Computed values

PBEsol predicts that the Ni$_5$Pd$_2$Co(001) surface in #71 (thickness t = 7.5 Å) has an electronic density of states near the Fermi level (within about 0.2 eV) of 1.557 states/eV per atom, a near-E$_F$ spin polarization of -71.32 % and a maximum atom-resolved spin moment of 1.667 Bohr magnetons.
optB88-vdW gives MoHf$_2$Si$_2$ in #127 an electronic density of states near the Fermi level (within about 0.2 eV) of 0.334 states/eV per atom.
r²SCAN gives zinc-site cadmium (CdZn) in B1 zinc monoxide (1/16 substitution) an a-axis lattice constant of 4.300 angstrom, an average nearest-neighbor distance at the 6-coordinate dopant site of 2.255 angstrom and a per-atom volume change ΔV/V$_0$ of 2.271 %.
MVS gives Cu$_2$MgSiS$_2$Se$_2$ in #5 a calculated max. energy gap near E$_F$ of 2.170 eV and a calculated energy separation between the highest filled and lowest empty states of 2.170 eV.
GW (G0W0@r2SCAN) predicts that a neutral O vacancy (site 1 of 2) in MgIn2GeO6 in R3 (40-atom cell) has a calculated max. energy gap near E$_F$ of 3.072 eV and a calculated energy separation between the highest filled and lowest empty states of 3.072 eV.
PBEsol gives the RhIr$_5$(110) surface in #38 (thickness t = 6.9 Å) an electronic density of states near the Fermi level (within about 0.2 eV) of 1.252 states/eV per atom.
r2SCAN+rVV10 predicts that a neutral oxygen vacancy defect (VO) (site 5 of 5) in H$_4$MnPO$_5$F in #2 (cell size N$_{atoms}$ = 24) has a calculated max. energy gap near E$_F$ of 3.214 eV and a calculated energy separation between the highest filled and lowest empty states of 3.214 eV.
HSE06 gives the RuThSi$_3$(100) surface in #107 (thickness t = 6.3 Å) a calculated band gap of 0.00 eV.
r²SCAN gives a neutral lanthanum vacancy defect (VLa) in rhombohedral perovskite lanthanum cobaltate (vs. pure elements, 40 atoms/cell) (remark: doubtful: the cells may be in different spin or electronic states, so their differences needn't come from the stated change) a formation energy E$_f$ of 10.82 eV.
TM gives Cd substituting for Zn (site 2 of 4) in BeZn7Te8 in Amm2 (1 in 14) (remark: doubtful: it includes the strain energy of another functional's geometry) a ΔE$_{sub}$ of 0.06 eV.
HSE12 gives an ultrathin sheet of lizardite (Mg$_3$H$_4$Si$_2$O$_9$) in #157 (2-layer stack) a calculated smallest valence-to-conduction band gap at the same k-point of 1.263 eV.
r²SCAN predicts that a neutral S-on-Se antisite (site 3 of 4) in Pb8SSe7 in Pmmm (32-atom cell) has a mean outward relaxation of the nearest neighbours around the defect of -0.052 angstrom and a max. displacement of host atoms of 0.071 angstrom.
optB86b-vdW gives carbon-site silicon (SiC) in Hf$_2$CN in #160 (1/7 substitution) an electronic density of states near the Fermi level (within about 0.4 eV) of 0.322 states/eV per atom.
HSE06 predicts that SnSi3C in Imm2 has an electronic density of states near the Fermi level (within about 0.4 eV) of 0.038 states/eV per atom.
r²SCAN gives a neutral silicon vacancy defect (VSi) (site 2 of 3) in GeSi$_5$ in #13 (48-atom cell, Ge-rich growth conditions) a formation energy E$_f$ of 3.87 eV.
HSE12s gives GaI$_2$ (digallium tetraiodide) in #5 a calculated band gap of 3.44 eV.
r²SCAN gives Ta2Co3Ru in R-3m an electronic density of states near the Fermi level (within about 0.4 eV) of 0.988 states/eV per atom, a near-E$_F$ spin polarization of -12.73 % and a maximum atom-resolved spin moment of 1.505 Bohr magnetons.
r²SCAN predicts that Y$_4$CaSrO$_8$ in #38 (remark: doubtful) has a reciprocal of the direction-averaged inverse hole effective mass of 1.445 m0.
r²SCAN predicts that the MoZr$_5$(110) surface in #123 (thickness t = 9.3 Å) has a surface energy σ of 1.58 J/m2.
optB88-vdW predicts that cadmium-site lead (PbCd) in cinnabar-phase cadmium(II) telluride (1/12 substitution) (remark: doubtful: it includes the strain energy of another functional's geometry) has a ΔE$_{sub}$ of 0.10 eV.
r²SCAN gives the GaRh$_2$CaSi(100) surface in #107 (thickness t = 6.2 Å) a mean nearest-neighbour distance of 2.496 angstrom, an extent of the slab's atomic coordinates along the surface normal of 4.344 angstrom and a shortest interatomic distance of 2.271 angstrom.
PBEsol gives BiGa$_4$In in #191 a V/N of 21.9 A^3/atom.
HSE12s predicts that the (100) surface of Fe4Pt2Pd3 in C2/m (8.0 Å film) has a net magnetization of 1.72 μB per atom.
BEEF-vdW gives a neutral indium vacancy defect (VIn) in InRh$_4$Mg$_5$ in #123 (cell size N$_{atoms}$ = 40) an electronic density of states near the Fermi level (within about 0.4 eV) of 0.555 states/eV per atom.